monoclinic Mo3S3SeTe2 (No. 8), two-dimensional crystal, 2 monolayers
functional: PET-MAD-S 1.6+D3(BJ) (machine-learned potential)
cleavage energy: 0.47 J/m2

monoclinic ordered W0.5Mo0.5S1.5Se0.5 (No. 8), two-dimensional crystal, 3 monolayers
functional: MACE-MPA-0+D3(BJ) (machine-learned potential)
cleavage energy: 0.51 J/m2

trigonal Mn2GeI6 (No. 162), two-dimensional crystal, 1 monolayer
functional: r2SCAN+rVV10
remark: not the ground state
cleavage energy: 0.21 J/m2

monoclinic HfPt4S4Se6 (No. 12), two-dimensional crystal, 1 monolayer
functional: r2SCAN+D3(BJ)
cleavage energy: 0.40 J/m2

stibnite Sb2S3, two-dimensional crystal, 2 monolayers
functional: rev-vdW-DF2
cleavage energy: 0.51 J/m2

trigonal In3SeF7 (No. 156), two-dimensional crystal, 1 monolayer
functional: rVV10
cleavage energy: 0.12 J/m2

monoclinic MgCd2Cl6 (No. 12), two-dimensional crystal, 3 monolayers
functional: HSE06+D3
cleavage energy: 0.16 J/m2

TiMoSe4 (Cm), sheet, 2 layers
functional: r2SCAN+D3(BJ)-ATM
cleavage energy: 0.35 J/m2

monoclinic ordered InGaSe2.5Te0.5 (No. 8), two-dimensional crystal, 1 monolayer
functional: r2SCAN+D3(BJ)
cleavage energy: 0.30 J/m2

triclinic PdSe6I2 (No. 2), two-dimensional crystal, 1 monolayer
functional: r2SCAN+D3(BJ)-ATM
cleavage energy: 0.30 J/m2

ZnAs2F12 (P-1), sheet, 2 layers
functional: rVV10
cleavage energy: 0.24 J/m2

monoclinic InBr3 (No. 12), two-dimensional crystal, 1 monolayer
functional: BEEF-vdW
cleavage energy: 0.15 J/m2

rhombohedral Hf2TiTe6 (No. 148), two-dimensional crystal, 1 monolayer
functional: r2SCAN+D3(BJ)
cleavage energy: 0.37 J/m2

HfTa2SnSe8 (P2/m), sheet, 2 layers
functional: r2SCAN+rVV10
cleavage energy: 0.33 J/m2

monoclinic ordered PtS0.5Te1.5 (No. 12), two-dimensional crystal, 2 monolayers
functional: rVV10
cleavage energy: 0.43 J/m2

SnMoS3Se (C2/m), sheet, 2 layers
functional: rVV10
cleavage energy: 0.47 J/m2

rhombohedral In3Se4 (No. 166), two-dimensional crystal, 1 monolayer
functional: r2SCAN+D3(BJ)
cleavage energy: 0.30 J/m2

triclinic CuC4NH3I (No. 2), two-dimensional crystal, 1 monolayer
functional: MACE-MPA-0+D3(BJ) (machine-learned potential)
cleavage energy: 0.24 J/m2

monoclinic Ga2Te5 (No. 12), two-dimensional crystal, 1 monolayer
functional: PET-OMAD-S+D3(BJ) (machine-learned potential)
cleavage energy: 0.63 J/m2

trigonal Zr3SSe5 (No. 157), two-dimensional crystal, 1 monolayer
functional: PET-MAD-S 1.6+D3(BJ) (machine-learned potential)
cleavage energy: 0.34 J/m2

orthorhombic ordered MoS1.5Te0.5 (No. 26), two-dimensional crystal, 3 monolayers
functional: r2SCAN+rVV10
cleavage energy: 0.47 J/m2

monoclinic InAt3 (No. 12), two-dimensional crystal, 1 monolayer
functional: PET-MAD-S 1.6+D3(BJ) (machine-learned potential)
cleavage energy: 0.31 J/m2

monoclinic ordered Hf0.5Ti0.5SSe (No. 12), two-dimensional crystal, 4 monolayers
functional: r2SCAN+D3(BJ)
cleavage energy: 0.40 J/m2

triclinic ScSe2 (No. 2), two-dimensional crystal, 1 monolayer
functional: r2SCAN+D3(BJ)
cleavage energy: 0.41 J/m2

triclinic AuCoF6 (No. 2), two-dimensional crystal, 3 monolayers
functional: r2SCAN+rVV10
cleavage energy: 0.42 J/m2

monoclinic HfSSe (No. 8), two-dimensional crystal, 1 monolayer
functional: r2SCAN+D3(BJ)
cleavage energy: 0.33 J/m2

ScTeI (P3m1), sheet, 2 layers
functional: rVV10
cleavage energy: 0.37 J/m2

monoclinic Hf2SnS4Se2 (No. 8), two-dimensional crystal, 2 monolayers
functional: PET-MAD-S 1.6+D3(BJ) (machine-learned potential)
cleavage energy: 0.32 J/m2

Ca2CdI6 (C2/m), sheet, 1 layer
functional: rVV10
cleavage energy: 0.24 J/m2

rhombohedral Ag2RuBr6 (No. 148), two-dimensional crystal, 1 monolayer
functional: rVV10
cleavage energy: 0.34 J/m2

monoclinic W2ReS3Se3 (No. 8), two-dimensional crystal, 2 monolayers
functional: rVV10
cleavage energy: 0.53 J/m2

monoclinic SiTe2 (No. 14), two-dimensional crystal, 2 monolayers
functional: r2SCAN+D3(BJ)
cleavage energy: 0.28 J/m2